DFT results

CuScHfS4 [Imma] by r2SCAN+SOC (remark: The undoped crystal's own electrons and holes change the coefficient by 10 μV/K or more up to 10¹⁸ per cm³ at 300 K, up to 10¹⁹ at 600 K and up to 10²⁰ at 900 K, and the second set's often at heavier doping and lower temperature too. Those values, of which some even have their sign reversed, hang on the gap, and on giving electrons and holes the same relaxation time. r2SCAN usually makes a gap too narrow. HSE06 gives these bands a gap of 0.89 eV) => undoped carriers of each sign (300 K) 2e+17 per cm³, undoped carriers of each sign (600 K) 4.4e+18 per cm³, undoped carriers of each sign (900 K) 1.7e+19 per cm³